Calculated properties

| formula | symmetry | theory | result |
|---|---|---|---|
| BaPdV2O8 | P-3 | r2SCAN | rms displacement along one axis at 298 K (Ba) 0.108 Å; rms displacement along one axis at 298 K (Pd) 0.069 Å; rms displacement along one axis at 298 K (V) 0.077 Å; rms displacement along one axis at 298 K (O) 0.105 Å |
| Sc4Au3LaO12 | #204 | r2SCAN | rms displacement along one axis at 298 K (La) 0.069 Å; rms displacement along one axis at 298 K (Au) 0.057 Å; rms displacement along one axis at 298 K (Sc) 0.065 Å; rms displacement along one axis at 298 K (O) 0.074 Å |
| Sc2Cu2O5 | #33 | r2SCAN | rms displacement along one axis at 298 K (Cu) 0.078 Å; rms displacement along one axis at 298 K (Sc) 0.069 Å; rms displacement along one axis at 298 K (O) 0.075 Å |
| V3Si2O8 | #7 | r2SCAN+U | rms displacement along one axis at 298 K (V) 0.061 Å; rms displacement along one axis at 298 K (Si) 0.056 Å; rms displacement along one axis at 298 K (O) 0.069 Å |
| Zn2MgF6 | #136 | r2SCAN | rms displacement along one axis at 298 K (Mg) 0.082 Å; rms displacement along one axis at 298 K (Zn) 0.083 Å; rms displacement along one axis at 298 K (F) 0.101 Å |
| Li2CrCl4 | C2/c | r2SCAN+U | rms displacement along one axis at 298 K (Li) 0.170 Å; rms displacement along one axis at 298 K (Cr) 0.127 Å; rms displacement along one axis at 298 K (Cl) 0.134 Å |
| RhPdAgO4 | #74 | r2SCAN | rms displacement along one axis at 298 K (Ag) 0.105 Å; rms displacement along one axis at 298 K (Pd) 0.069 Å; rms displacement along one axis at 298 K (Rh) 0.069 Å; rms displacement along one axis at 298 K (O) 0.083 Å |
| V2SnBaO8 | #147 | r2SCAN | rms displacement along one axis at 298 K (Ba) 0.145 Å; rms displacement along one axis at 298 K (Sn) 0.088 Å; rms displacement along one axis at 298 K (V) 0.091 Å; rms displacement along one axis at 298 K (O) 0.130 Å |
| Sn2MgCa3 | #72 | r2SCAN | rms displacement along one axis at 298 K (Ca) 0.125 Å; rms displacement along one axis at 298 K (Mg) 0.117 Å; rms displacement along one axis at 298 K (Sn) 0.108 Å |
| ErMoO4F | P21/c | r2SCAN | rms displacement along one axis at 298 K (Er) 0.073 Å; rms displacement along one axis at 298 K (Mo) 0.074 Å; rms displacement along one axis at 298 K (O) 0.101 Å; rms displacement along one axis at 298 K (F) 0.104 Å |
| AlCo2Si2 | #164 | r2SCAN | rms displacement along one axis at 298 K (Co) 0.058 Å; rms displacement along one axis at 298 K (Al) 0.070 Å; rms displacement along one axis at 298 K (Si) 0.066 Å |
| Li3Sc(BO3)2 | P21/c | r2SCAN | rms displacement along one axis at 298 K (Li) 0.120 Å; rms displacement along one axis at 298 K (Sc) 0.070 Å; rms displacement along one axis at 298 K (B) 0.073 Å; rms displacement along one axis at 298 K (O) 0.086 Å |
| HfLaSbO6 | #163 | r2SCAN | rms displacement along one axis at 298 K (La) 0.082 Å; rms displacement along one axis at 298 K (Hf) 0.072 Å; rms displacement along one axis at 298 K (Sb) 0.064 Å; rms displacement along one axis at 298 K (O) 0.088 Å |
| orthorhombic AlSmO3 | - | r2SCAN | rms displacement along one axis at 298 K (Sm) 0.062 Å; rms displacement along one axis at 298 K (Al) 0.055 Å; rms displacement along one axis at 298 K (O) 0.069 Å |
| theta-Al2O3 | - | r2SCAN | rms displacement along one axis at 298 K (Al) 0.057 Å; rms displacement along one axis at 298 K (O) 0.064 Å |
| PdCuTeO6 | #15 | r2SCAN | rms displacement along one axis at 298 K (Cu) 0.083 Å; rms displacement along one axis at 298 K (Pd) 0.059 Å; rms displacement along one axis at 298 K (Te) 0.060 Å; rms displacement along one axis at 298 K (O) 0.078 Å |
| YVF7 | P21/c | r2SCAN+U | rms displacement along one axis at 298 K (Y) 0.075 Å; rms displacement along one axis at 298 K (V) 0.073 Å; rms displacement along one axis at 298 K (F) 0.116 Å |
| IrCs2F6 | #164 | r2SCAN | rms displacement along one axis at 298 K (Cs) 0.143 Å; rms displacement along one axis at 298 K (Ir) 0.118 Å; rms displacement along one axis at 298 K (F) 0.160 Å |
| Co2B2O5 | #2 | r2SCAN+U | rms displacement along one axis at 298 K (Co) 0.076 Å; rms displacement along one axis at 298 K (B) 0.075 Å; rms displacement along one axis at 298 K (O) 0.087 Å |
| LiCu2BP2O10H2 | #15 | r2SCAN | rms displacement along one axis at 298 K (Li) 0.157 Å; rms displacement along one axis at 298 K (Cu) 0.085 Å; rms displacement along one axis at 298 K (H) 0.199 Å; rms displacement along one axis at 298 K (B) 0.082 Å; rms displacement along one axis at 298 K (P) 0.070 Å; rms displacement along one axis at 298 K (O) 0.093 Å |
| VFe3Se4 | #81 | r2SCAN | rms displacement along one axis at 298 K (Fe) 0.121 Å; rms displacement along one axis at 298 K (V) 0.094 Å; rms displacement along one axis at 298 K (Se) 0.114 Å |
| V3Te | #223 | r2SCAN | rms displacement along one axis at 298 K (V) 0.062 Å; rms displacement along one axis at 298 K (Te) 0.060 Å |
| monoclinic TiLi2O3 | - | r2SCAN | rms displacement along one axis at 298 K (Li) 0.122 Å; rms displacement along one axis at 298 K (Ti) 0.080 Å; rms displacement along one axis at 298 K (O) 0.072 Å |
| RuMg7Y3 | #194 | r2SCAN | rms displacement along one axis at 298 K (Y) 0.097 Å; rms displacement along one axis at 298 K (Mg) 0.122 Å; rms displacement along one axis at 298 K (Ru) 0.093 Å |